Calculations on the band of the O-H stretch of weakly hydrogen-bonded OH bonded to Si (the lower in wavenumber of 2 such; one mode per cell) at the reacting site after the step O-MoOCl3* + H → O-MoOCl2* + HCl (earlier: MoOCl4 binds at O-H and loses Cl as HCl) on OH-terminated α-cristobalite SiO2(101) with 4.9 single Si-OH groups per nm² (1.6 nm² cell) with r2SCAN+rVV10 (remark: such values missed their lab check in r2SCAN+rVV10; the product may have lower forms) yield a harmonic wavenumber of 3702 cm⁻¹ and a harmonic freq. (deuterated, H → D) of 2697 cm⁻¹.
With DFT-HSE06, we obtain for Ni replacing Zn in ordered Mg0.25Zn0.75Se (space group P-43m, no. 215) (an ordered alloy) (remark: this method missed its lab check on levels) an emission bandwidth at 300 K for hole capture by a center of charge -1 of 0.28 eV.